| crystal | case | experiment | theory | remark | result |
|---|---|---|---|---|---|
| amorphous P0.8La0.2O2.3 on 4H-SiC | - | - | r2SCAN | a learned potential made the glass | insulator density 2.716 g/cm³; insulator's optical permittivity 2.275 |
| substitutional B on the Ga or In site at the In0.25Ga0.75As/GaAs(001) heterointerface | impurity sheet density 1.56×10¹⁴ cm⁻² | - | r2SCAN | - | energy relative to the main interface site (in place of Ga, in the interior of In0.25Ga0.75As) 0.08 eV; energy relative to the main interface site (in place of In, in the interior of In0.25Ga0.75As) 0.00 eV |
| CoNb in contact with a-HfO2 | - | - | r²SCAN with HSE06 band edges | a learned potential made the glass; doubtful | hole barrier 4.065 eV |
| Os(0001) on Y2SiO5(001) (X2 oxyorthosilicate structure) | - | - | r²SCAN+rVV10 with HSE06 band edges | - | electron barrier 3.51 eV |
| Au on N-terminated diamond(001) | - | - | r²SCAN with HSE06 band edges | this method failed its lab check | electron barrier 3.45 eV; hole barrier 1.85 eV |
| orthorhombic SrCaGe (100)/zinc-blende ZnTe (110) junction | - | - | r²SCAN+rVV10 with HSE06 band edges | - | valence offset (film less substrate) 0.71 eV; conduction offset (film less substrate) -0.46 eV |
| KNbO3–LaSc0.5Ga0.5O3 heterointerface grown on SrTiO3(001) | - | - | a dielectric-dependent hybrid with spin–orbit coupling | - | hole barrier from the first layer into the second -0.017 eV; calculated first layer's gap 2.983 eV; calculated second layer's gap 6.711 eV |
| NiSi in contact with a-HfO2 | - | - | r2SCAN | a learned potential made the glass | work function of the parted electrode 4.658 eV; unrelaxed work of separation 1.342 J/m² |
| tetragonal CuInS2 (110)/tetragonal Ga2AsP (100) [zincblende (110)] junction | - | - | r²SCAN+rVV10 | not checked against measurements | valence offset (film less substrate) 0.05 eV; conduction offset (film less substrate) -0.98 eV |
| rhombohedral BiFeO3 (11-20)/cubic CaF2 (110) junction | - | - | r²SCAN+rVV10 with HSE06 band edges | - | valence offset (film less substrate) 3.18 eV; conduction offset (film less substrate) -2.93 eV |
| hexagonal Zr (0001) on tetragonal CuAlSe2 (101) | - | - | r²SCAN+rVV10 | this method failed a lab check: work of separation | work of separation 2.22 J/m² |
| CoSi2 contact to c-BN (110) | - | - | r²SCAN with HSE06 band edges | this method failed its lab check | electron barrier 2.74 eV; hole barrier 3.04 eV |
| trigonal PtSe2 (0001)/tetragonal InGaAs2 (100) [zincblende (110)] interface | - | - | r²SCAN+rVV10 with HSE06 band edges | this method failed a lab check: a barrier's change between two metals on one substrate | electron barrier 0.34 eV; hole barrier 0.22 eV |
| fcc Au (111) on tetragonal ZnCN2 (110) | - | - | r²SCAN+rVV10 | - | shortest distance across 2.31 Å; interface dipole -0.50 eV |
| crystalline Mo3NbN4 on amorphous HfO2 with 7 O/nm² between them | - | - | r²SCAN with HSE06 band edges | a learned potential made the glass; doubtful | hole barrier 2.676 eV |
| Al3Sc(111) on Ga-ended Ti2GaC(0001) (211 MAX structure) | - | - | r²SCAN+rVV10 | - | work of separation 2.43 J/m²; work of adhesion (at most twice the metal's surface energy) 2.43 J/m²; contact angle 52 degrees; spacing 2.29 Å |
| Fm-3m Rh(111) on P63/mmc Cr2AlC(0001) | - | - | r²SCAN+rVV10 | - | work of separation 5.60 J/m²; shortest distance across 2.24 Å; contact potential 0.47 eV |
| Pt substituting for Sc at the ScSi(010)/Si(001) interface | impurity sheet density 1.69×10¹⁴ cm⁻² | - | r2SCAN | another sort of site lies lower; the Fermi level reaches a band edge; an idealized interface; this method failed its lab check | shift of the electron barrier (doped less clean) 0.11 eV |
| In0.5625Al0.4375As/In0.625Al0.3125Ga0.0625P on GaAs0.8125Sb0.1875(001) | - | - | HSE06 with spin–orbit coupling | - | electron barrier from the first layer into the second 0.267 eV; hole barrier from the first layer into the second 0.521 eV; calculated first layer's gap 1.343 eV; calculated second layer's gap 2.130 eV |
| TiCu contact to Ge (110) | - | - | r2SCAN | - | interface energy -0.33 J/m² |
| Al2O3 (01−12) (corundum structure)–CuPd (110) interface | - | - | r²SCAN+rVV10 with HSE06 band edges | - | electron barrier 4.45 eV |
| PdBi2 contact to 6H-SiC (0001) | - | - | r2SCAN | - | interface energy 1.41 J/m² |
| YRh contact to Si (100) | - | - | r²SCAN with HSE06 band edges | this method failed its lab check | electron barrier 0.06 eV; hole barrier 1.06 eV |
| Cu contact to Si (110) | - | Cu on Si: Schottky barrier for electrons 0.71 eV (n-type), Schottky barrier for holes 0.46 eV ((111) face, p-type, substrate heated during deposition, I-V) | r²SCAN with HSE06 band edges | - | electron barrier 0.44 eV; hole barrier 0.68 eV |
| In0.3125Ga0.6875As0.875P0.125–In0.1875Al0.8125As0.5P0.5 heterointerface grown on GaAs(001) | - | - | HSE06 with spin–orbit coupling | - | electron barrier from the first layer into the second 0.276 eV; hole barrier from the first layer into the second 0.724 eV; calculated first layer's gap 1.020 eV; calculated second layer's gap 2.020 eV |
| tetragonal TaO2 (100) on orthorhombic Cu2SnTe3 (101) | - | - | r²SCAN+rVV10 | - | work of separation 0.44 J/m²; shortest distance across 2.14 Å; contact potential 0.21 eV |
| cubic YPt3 (100)/tetragonal AgIn5Se8 (001) interface | - | - | r²SCAN+rVV10 with HSE06 band edges | this method failed a lab check: a barrier's change between two metals on one substrate | electron barrier 0.64 eV; hole barrier 0.55 eV |
| orthorhombic Ni2Ge (001)/rhombohedral GeTe (11-20) interface | - | - | r²SCAN+rVV10 with HSE06 band edges | this method failed a lab check: a barrier's change between two metals on one substrate | electron barrier 0.75 eV |
| amorphous La0.9Be0.1O1.45 on 4H-SiC | - | - | r²SCAN with hybrid band edges | a learned potential made the glass; this method failed a lab check: barrier for electrons | electron barrier 0.24 eV |
| crystalline W3ZrN4 in contact with a-ZrO2, with 7 interfacial O atoms per nm² | - | - | r²SCAN with HSE06 band edges | a learned potential made the glass; doubtful | hole barrier 3.101 eV |
| orthorhombic RuSb2 (101)/NaCl-type NaH (100) junction | - | - | r²SCAN+rVV10 with HSE06 band edges | - | valence offset (film less substrate) 2.77 eV; conduction offset (film less substrate) -1.61 eV |
| η′-Cu6Sn5 (100)/cubic Li2Se (110) interface | - | - | r²SCAN+rVV10 with HSE06 band edges | this method failed a lab check: a barrier's change between two metals on one substrate | electron barrier 1.72 eV; hole barrier 1.96 eV |